A nearest-neighbor $\mathrm{V_{O}}$–$\mathrm{Hf_{Al}}$ pair in rhombohedral lanthanum aluminate in R$\bar{3}$c (lowest-energy structure taken separately for each charge) was studied in DFT-HSE06 (remark: rough, as the host's stress is far from linear; not checked against measurements), where its ∂(ε(+1/0) − E$_{VBM}$)/∂P equals 1 meV/GPa and its d[E$_C$ − ε(+1/0)]/dP equals -10 meV/GPa.
Within DFT-HSE06, F on O's site next to F on O's site in alpha-quartz GeO2 in P3121 (in its lowest form at each charge) (remark: the pair may not be bound; energies and stresses disagree on it; its two charges lie on unlike sites or axes; not checked against measurements) is found to have a ∂(ε(0/-2) − E$_{VBM}$)/∂P of -16 meV/GPa and a d[E$_C$ − ε(0/-2)]/dP of 72 meV/GPa.
A nearest-neighbor $\mathrm{O_{i}}$–$\mathrm{Zr_{Si}}$ pair in alpha-quartz silica in P3$_2$21 (lowest-energy structure taken separately for each charge) was studied in DFT-HSE06 (remark: depends on the cell's size; not checked against measurements), where its ∂(ε(-1/-2) − E$_{VBM}$)/∂P equals 65 meV/GPa and its d[E$_C$ − ε(-1/-2)]/dP equals 40 meV/GPa.